Crystal; System; Theory; Remark; Result
In2O3 (Ia-3) with Se on 3.12% of the In sites (9.5×10²⁰ cm⁻³); periodic array of neutral dopants, site beside 6 O, at the undoped r2SCAN lattice, site symmetry 1, no spin-orbit coupling; TASK on r²SCAN geometries; "not checked against measurements; another form is close in energy, and other methods may prefer it"; "electron Fermi energy (EF − Ec) from the unperturbed host band structure at the same carrier concentration 1.110 eV; D(EF) for rigid bands of the pure host at matched electron density 1.6e+21 per eV per cm³"
Si3Ge (P-4m2) with Sb on 1.56% of the Ge sites (1.9×10²⁰ cm⁻³); ordered alloy, periodic array of neutral dopants, at the undoped r2SCAN lattice, no spin-orbit coupling; DFT (r2SCAN); not checked against measurements; "electron Fermi energy (EF − Ec) from the unperturbed host band structure at the same carrier concentration 0.226 eV; D(EF) for rigid bands of the pure host at matched electron density 2.1e+21 per eV per cm³"
Cl-substituted Zn2SnO4 (P4122) (1.56% O-site substitution, [Cl] = 7.7×10²⁰ cm⁻³); periodic array of neutral dopants, site beside 3 Zn and 1 Sn, at the undoped r2SCAN lattice, no spin-orbit coupling; LAK on r²SCAN geometries; not checked against measurements; εF − εc for the undoped host with a jellium background at matched electron concentration 0.947 eV
AlP (F-43m) with 6.25% of the Al atoms replaced by Sn (1.5×10²¹ cm⁻³); periodic array of neutral dopants, at the undoped r2SCAN lattice, no spin-orbit coupling; LAK on r²SCAN geometries; "not checked against measurements; the Fermi level is uncertain"; penetration of the Fermi level into the conduction band 0.410 eV
SnO2 (P42/mnm) with I on 2.08% of the O sites (1.1×10²¹ cm⁻³); periodic array of neutral dopants, at the undoped r2SCAN lattice, site symmetry m, no spin-orbit coupling; HSE06 on r²SCAN geometries; "not checked against measurements; another form is close in energy, and other methods may prefer it; the Fermi level is uncertain"; penetration of the Fermi level into the conduction band 1.359 eV
wurtzite CdSe (P63mc) with an Ga-for-Cd substitution level of 2.78%, 4.9×10²⁰ per cm³; periodic array of neutral dopants, at the undoped r2SCAN+rVV10 lattice, no spin-orbit coupling; HSE06 on r²SCAN geometries; not checked against measurements; penetration of the Fermi level into the conduction band 1.085 eV
Pmc21 MgZnO2 doped with 1.3×10^21 cm^-3 In on Mg sites (6.25% substitution); ordered alloy, periodic array of neutral dopants, at the undoped r2SCAN lattice, no spin-orbit coupling; HSE06 on r²SCAN geometries; "not checked against measurements; the Fermi level is uncertain"; penetration of the Fermi level into the conduction band 1.001 eV
InGaZnO4 (R3m) with W on 4% of the In sites (4.9×10²⁰ cm⁻³); crystal with Ga and Zn in separate layers, periodic array of neutral dopants, at the undoped r2SCAN lattice, site symmetry 3m, no spin-orbit coupling; TASK on r²SCAN geometries; "not checked against measurements; dopant states pin the Fermi level, so the carrier count is an estimate"; penetration of the Fermi level into the conduction band 0.391 eV
α-Ga2O3 (R-3c) with Sn on 1.56% of the Ga sites (6.5×10²⁰ cm⁻³); periodic array of neutral dopants, at the undoped r2SCAN lattice, no spin-orbit coupling; TASK on r²SCAN geometries; not checked against measurements; εF − εc for the undoped host with a jellium background at matched electron concentration 0.825 eV
Zn2SnO4 (P4122) with Hf on 3.12% of the Zn sites (7.7×10²⁰ cm⁻³); periodic array of neutral dopants, site beside 6 O, at the undoped r2SCAN lattice, no spin-orbit coupling; DFT (r2SCAN); not checked against measurements; "electron Fermi energy (EF − Ec) from the unperturbed host band structure at the same carrier concentration 1.380 eV; D(EF) for rigid bands of the pure host at matched electron density 2.2e+21 per eV per cm³"
BP (F-43m) with 3.12% of the B atoms replaced by Ge (1.3×10²¹ cm⁻³); periodic array of neutral dopants, at the undoped r2SCAN lattice, no spin-orbit coupling; HSE06 on r²SCAN geometries; not checked against measurements; εF − εc for the undoped host with a jellium background at matched electron concentration 0.312 eV
Ge_Ga-substituted α-Ga2O3 (R-3c) at an Ge fraction of 1.56% on the Ga site, 6.5×10²⁰ cm⁻³; periodic array of neutral dopants, at the undoped r2SCAN lattice, no spin-orbit coupling; LAK on r²SCAN geometries; not checked against measurements; "electron Fermi energy (EF − Ec) from the unperturbed host band structure at the same carrier concentration 0.864 eV; D(EF) for rigid bands of the pure host at matched electron density 1.3e+21 per eV per cm³"
MgZnO2 in space group Pmc2₁ with 3.12% Mo substitution on the Mg sublattice, 6.6×10²⁰ cm⁻³; ordered alloy, periodic array of neutral dopants, at the undoped r2SCAN lattice, site symmetry 1, no spin-orbit coupling; LAK on r²SCAN geometries; "not checked against measurements; another form is close in energy, and other methods may prefer it"; εF − εc for the undoped host with a jellium background at matched electron concentration 0.741 eV
MgZnO2 in space group Pmc2₁ with 3.12% Al substitution on the Mg sublattice, 6.6×10²⁰ cm⁻³; ordered alloy, periodic array of neutral dopants, at the undoped r2SCAN lattice, no spin-orbit coupling; LAK on r²SCAN geometries; not checked against measurements; "electron Fermi energy (EF − Ec) from the unperturbed host band structure at the same carrier concentration 0.740 eV; D(EF) for rigid bands of the pure host at matched electron density 1.6e+21 per eV per cm³"